DFT results

Formula, Space group, Case, Method, Remark, Result
Hf2ZrMoPb2, "C2/m, No. 12", "neutral Zr-on-Pb antisite defect (ZrPb), 36-atom supercell", PW91, -, electronic density of states near the Fermi level (within about 0.4 eV) 0.681 states/eV per atom
L12 TaCo3, "Pm-3m, No. 221", "Nb incorporated on the Ta sublattice (NbTa), site fraction 1/8", DFT (PBEsol), -, electronic density of states near the Fermi level (within about 0.4 eV) 1.064 states/eV per atom
In2AsN, "P-4m2, No. 115", -, DFT (PBEsol), doubtful, electronic density of states near the Fermi level (within about 0.4 eV) 0.165 states/eV per atom
Sr2CoMnO5, "P4/mmm, No. 123", -, DFT (PBE), doubtful, electronic density of states near the Fermi level (within about 0.4 eV) 0.485 states/eV per atom; degree of spin polarisation around E_F -60.54 %
CaZrPt6, "P4/mmm, No. 123", -, DFT (PBE), doubtful, electronic density of states near the Fermi level (within about 0.4 eV) 0.635 states/eV per atom
ordered Hf0.6Zr0.4N, "R-3m, No. 166", "neutral N monovacancy (VN) (next to 6 Zr), 30-atom supercell", DFT (PBE), -, electronic density of states near the Fermi level (within about 0.4 eV) 0.322 states/eV per atom
TaNb2CN2, "P3m1, No. 156", "Sn incorporated on the Nb sublattice (SnNb) (next to 3 C and 3 N), site fraction 1/8", DFT (PBE), -, electronic density of states near the Fermi level (within about 0.4 eV) 0.413 states/eV per atom
TiTaSi4, "P2/c, No. 13", -, DFT (PBE), -, electronic density of states near the Fermi level (within about 0.4 eV) 0.283 states/eV per atom
lautite (CuAsS), "Pnma, No. 62", "Te incorporated on the S sublattice (TeS), site fraction 1/8", r²SCAN+SOC, -, electronic density of states near the Fermi level (within about 0.4 eV) 0.092 states/eV per atom
GaBSb2, "R3m, No. 160", -, DFT (PBE), -, electronic density of states near the Fermi level (within about 0.4 eV) 0.073 states/eV per atom
Ti2WMoSi4, "Pmm2, No. 25", "Ge incorporated on the Si sublattice (GeSi) (next to 1 Mo, 6 Si, 4 Ti and 1 W), 6.25% Ge-doped, at a (001) biaxial strain of +1.5% (ordered structure's axes)", DFT (r2SCAN), -, electronic density of states near the Fermi level (within about 0.4 eV) 0.401 states/eV per atom
Ti2CN, "Pmmn, No. 59", "neutral interstitial H (H_i), 32-atom supercell", DFT-LDA, -, electronic density of states near the Fermi level (within about 0.4 eV) 0.301 states/eV per atom